Calculated properties

Formula; Space group; Case; Theory; Remark; Result
amorphous Ga-Zn oxide (Ga:Zn = 1:1); -; "O atom (bonded to 2 Ga and 1 Zn; 2.78 Å from the defect) at an O vacancy holding one H (charge -1; as H on metal; the missing O was bonded to 2 Ga and 1 Zn; nearest metals Ga at 1.8 Å, Ga at 1.8 Å, Zn at 2.4 Å, Zn at 3.0 Å and Zn at 3.3 Å)"; HSE06 on r2SCAN geometries; "such values missed their lab check; a learned potential made the glass; metals trap two of the electrons"; oxygen-17 quadrupolar coupling C_Q 5.68 MHz
HfZrO4; Pc; F(O)–Al(Hf), polar orthorhombic phase, Hf and Zr in alternate (001) planes, charge -1, spin 1/2, on the O site with 2 Hf and 1 Zr at a mean 2.11 Å, about C1 symmetry, nucleus: Zr with 7 O at 2.07 to 2.26 Å, 3.52 Å from the atom with the most spin; HSE06; not checked against measurements; "⁹¹Zr quadrupole coupling constant CQ -29.4 MHz; quadrupole asymmetry parameter 0.46"
low-cristobalite SiO2(101) (single-silanol coverage: 4.9 nm⁻²); -; "band of the bend of OH bonded to Si (mixed with the Si-O stretch of OH bonded to Si; the higher in wavenumber of 2 such; one mode per cell) at the reacting site after the step O-HfCl3* + HCOOH → O-HfCl2(O2CH)* + HCl (earlier: HfCl4 binds at O-H and loses Cl as HCl), 1.6 nm² per periodic cell"; rev-vdW-DF2; "not checked against measurements; the product may have lower forms"; infrared band strength per cell for out-of-plane polarisation 29 km/mol
bulk ZnCl2; Pna21; etch reaction ZnCl2(s) + 2 HI(g) → ZnI2(g) + 2 HCl(g); RPBE//r2SCAN+rVV10; only r2SCAN+rVV10 has a lab check's verdict; net reaction energy per atom removed -0.08 eV
amorphous In-Ga-Zn oxide (In:Ga:Zn = 1:3:6); -; "O atom (bonded to 1 Ga and 3 Zn; 3.09 Å from the defect) at an O vacancy (charge +2; the missing O was bonded to 2 Ga and 1 Zn; nearest metals Ga at 1.6 Å, Ga at 2.0 Å, Zn at 2.4 Å, Ga at 3.3 Å and Zn at 3.3 Å)"; r2SCAN; "not checked against measurements; a learned potential made the glass; includes a lasting rearrangement of the glass; without the cell's charged background, about 0.2 eV higher per unit of positive charge; with the core hole its sign may differ"; "ΔEB(O 1s, initial state) with respect to the pristine-film O average 0.50 eV; initial-state O 1s core-level binding energy shift relative to the same atom in the defect-free structure 0.10 eV"
NH2/OH/NH-terminated a-Si2N2O (1.7, 3.4 and 3.4 groups/nm², respectively); -; etch step (*NH)2(*O)Si(OH) + HF(g) + NH3(g) → (*NH)(*O)SiF(OH) + *NH2 + NH3(g) (HF breaking the Si-N back bond, with NH3 as the proton's relay), Si site with initial bond lengths Si-O 1.62, 1.66 Å and Si-N 1.70, 1.73 Å, breaking the 1.73 Å bond, 1.18 nm² cell; rev-vdW-DF2//r2SCAN+rVV10; "r2SCAN+rVV10 missed its lab check on barriers; a higher saddle may lie on the way; its edge-sharing tetrahedra may be unusually reactive; one patch of a glass that a learned potential made; one site of one small amorphous model; the surface is metastable, as it has a lower form"; "relative TS energy (separated reactants = 0) -0.60 eV; reverse barrier from the adsorbed products 0.64 eV"
a-BN (sp²); -; reaction B-N + HBr → B-Br + H-N of one molecule with one B-N bond, state: product, site: one 1.45 Å bond selected for low TS energy, attacked B neighbours: 3 N, leaving N neighbours: 3 B, angles to the bond at N: 112°, 115°; r2SCAN+rVV10; "the glass is a bond-switching model; the molecule splits at another bond first; the attacked bond doesn't fully break"; "B–N distance (attacked atom to leaving atom) 1.69 Å; r(B_attacked–Br_molecule) 2.14 Å; d(Br_molecule–H_transferred) 2.37 Å; distance d(N–H) between the leaving and transferred atoms 1.02 Å"
amorphous indium tin oxide (In:Sn = 1:1 in atomic ratio) with interstitial hydrogen; -; averaged over sites; HSE06; "a learned potential made the glass; not checked against measurements; the RPA puts such levels lower in energy; some of its traps are shallow in r2SCAN, and may ionise in a larger cell"; "transition level (+1/-1) below Ec -0.94 eV; Ec − E(+1/-1), both charge states taken after any downhill hop -0.97 eV"
In2O3 in the amorphous phase; -; O atom (bonded to 3 In at 2.06 to 2.14 Å) (the lower in coupling of 2 such), pristine, quenched model 6; r2SCAN with semicore states; "such values missed their lab check; a learned potential made the glass"; oxygen-17 quadrupolar coupling C_Q 4.02 MHz
2H-MoTe2 (space group P63/mmc) with N replacing 1.56% of the Te atoms (4.1×10²⁰ cm⁻³); -; layered bulk, neutral dopants in a periodic supercell, undoped r2SCAN+rVV10 lattice parameters, without SOC; r2SCAN on r2SCAN+rVV10 geometries; "not checked against measurements; its carriers are neither clearly free nor bound"; "spin-down (minority) shift on doping of the lowest branch of the split conduction band edge 0.048 eV; spectral weight w of the lowest-lying sublevel of the minority-spin conduction-band edge 77 %; change in energy with doping of the next-to-lowest level split from the bottom of the conduction band, for minority spin 0.127 eV; minority-spin spectral weight carried by the second-lowest level arising from the splitting of the conduction band minimum (CBM) 10 %"
Ta replacing Ti at the coherent interface between C54-TiSi2(001) and O-terminated α-quartz SiO2(0001); -; 1 solute atom/0.59 nm², supercell matching 1:1 surface cells, rotation θ = 0.1°, ε(SiO2) = -2.9%, -3.4%, with a < b < c; RPBE; "the same calculation in r2SCAN missed its lab check; an idealized interface, with no sites tried inside the SiO2; the conductor would break within itself first; the fracture surfaces are metastable; the bare oxygen-rich face may have a lower form"; free-surface minus interface segregation energy per solute atom (Rice-Wang, negative = embrittling), with the solute on the TiSi2 fracture surface -0.04 eV
amorphous indium hafnium oxide (In:Hf = 5:1 in atomic ratio) with interstitial hydrogen; -; sample #5, 155 atoms; r2SCAN + transition-state theory; "a learned potential made the glass; not checked against measurements"; "ratio of proton to deuteron diffusivity at 100 °C 2.1; ratio of proton to deuteron diffusivity at 200 °C 2.0; ratio of proton to deuteron diffusivity at 300 °C 1.8; ratio of proton to deuteron diffusivity at 400 °C 1.7"
(V_O + 2H) defect near the interface of amorphous SiO2 with a MoS2 monolayer; -; at a depth of 1.8 Å in amorphous SiO2 from interface 1; HISS; "one site in one model; not checked against measurements"; "binding energy of 2 H relative to free atoms (positive = bound), in charge state 0 before and after 6.29 eV; binding energy (positive if bound) relative to 2 free H atoms (Fermi level at mid-gap of monolayer MoS2) 6.29 eV; binding energy (positive if bound) relative to 2 free H atoms (Fermi level at the CBM of monolayer MoS2) 6.29 eV"
MoN; Pnma; bromine trapped by the molybdenum vacancy; r2SCAN; "not checked against measurements; the small cell strains the interstitial, raising its energy; the small cell strains the trapped impurity, raising its energy"; "log₁₀ cv for 50% Br trapping at 100 °C (cv in vacancies per host atom) -33.5; log₁₀ cv for 50% Br trapping at 400 °C (cv in vacancies per host atom) -18.6; log₁₀ cv for 50% Br trapping at 800 °C (cv in vacancies per host atom) -11.7"
ZrO2 in the tetragonal P42/nmc structure with Mg replacing 6.25% of the cations, charge-balanced by vacancies on 3.12% of the O sites; -; epitaxially strained to the (111) plane of the polar phase at +2% biaxial strain, in its own lowest-energy orientation, single Zr30Mg2O62 SQS; r2SCAN+rVV10; the tetragonal cell is distorted, and is tetragonal only on average; effective coordination number (ECN) of Mg 4.8
diamond-cubic Ge; Fd-3m; Sn(Ge)–N(Ge), net spin moment: 1 μB for charge 0, 0 μB for charge -1; HSE06; -; "acceptor level (0/-1) above Ev 0.48 eV; acceptor level (0/-1) below Ec 0.31 eV"
gas-phase complex formed between TaBr5 and CH3CH(CH3)OH before protolysis releases HBr and leaves Ta(CH3CH(CH3)O)Br4; -; singlet spin state; r2SCAN-D4//ωB97X-D3(BJ); not checked against measurements; ΔH_298 with respect to the isolated reactants -88.4 kJ/mol
La_Mo in a-Mo2C; -; averaged over sites; RPBE on r2SCAN geometries; "not checked against measurements; a learned potential made the glass"; substitutional formation energy referenced to bulk La and bulk Mo 2.38 eV
bare monoclinic HfO2(-111); -; "C atom (in C9H17N2Zr; bonded to 3 H and N; 1.6 Å above the adsorbate-free surface's top heavy atom) of the adsorbed product of the step ZrCp(NMe2)3 → Zr(C5H5)(NMe2)2* + NMe2*, coverage 0.76 per nm²"; r2SCAN on r2SCAN+rVV10 geometries; the product may have lower forms; "ground-state QTAIM charge of C 0.23 e; Bader charge on C in the core-hole state, including the charge of the hole -0.84 e; adsorbate Bader electron gain in the core-hole state (overstates charge transfer) 0.19"
hydroxylated α-Al2O3(0001), with 15.3 bridging OH per nm²; -; "reaction O-H* + O-In(OH)2* → (O)2In(OH)* + H2O (condensation; following O-H* + InMe3 → O-InMe2* + CH4 and then O-InMe2* + H2O → O-InMe(OH)* + CH4 and then O-InMe(OH)* + H2O → O-In(OH)2* + CH4; the grafted In is bonded to one O and two OH of the surface), 1.37 nm² cell"; HSE06-D3(BJ)//r2SCAN+rVV10; not checked against measurements; "E(separated products) − E(initial state) 1.32 eV; E_rxn to the separated products, at the best site found 0.85 eV; reaction energy to the adsorbed products, before desorption 0.65 eV; desorption energy of the gas-phase product 0.67 eV"
aqueous conversion of [Hf(C6H5O3)(OH)3(H2O)] (distorted octahedral, singlet, ligand bound by 1 carbonyl O and 1 phenolic O) to [Hf(C6H5O3)(OH)3(H2O)2] (pentagonal bipyramidal, singlet, ligand bound by 1 carbonyl O and 1 phenolic O); -; "balanced by liquid water; ligand, in any protonation state: maltolate"; ωB97M-V/SMD//B3LYP-D4 with no outer waters; not checked against measurements; standard-state Gibbs free energy change (25 °C) 25.0 kJ/mol
N_S-doped HfS2 (P-3m1) at 2.08% site fraction, 6.2×10²⁰ N/cm³; -; layered bulk, neutral dopants in a periodic supercell, undoped r2SCAN+rVV10 lattice parameters, without SOC; HSE06 on r2SCAN+rVV10 geometries; not checked against measurements; "doping-induced shift of the lowest level of the split conduction band edge -0.002 eV; spectral weight of the lowest sublevel of the split CBM 67 %; shift of the second-lowest split CBM level upon doping 0.282 eV; fraction of conduction-band-edge spectral weight in the second lowest of the split levels 18 %; shift of the third-lowest component of the split CBM relative to the undoped CBM 0.494 eV; spectral weight of the third-lowest level into which the conduction band edge splits 11 %"
V_O–H complex near the SiO2/polar GaN interface; -; 1.2 Å deep in a-SiO2 on Ga-face GaN (0001), interface 1; HSE06; "one site in one model; includes a wider rearrangement of the stack; this method missed its lab check"; thermodynamic charge transition level ε(+1/-1) referenced to the GaN valence band maximum 2.89 eV
chlorine-terminated silicon (111) with one Si-Cl bond per top-layer atom; -; etch step (*Si)3SiCl + H2O(g) → (*Si)3Si(OH) + HCl(g) (H2O replacing Cl), A_cell = 1.15 nm²; r2SCAN+rVV10; -; Δμ per cell along the outward normal (final minus initial surface, any gaseous product removed) 0.06 e Å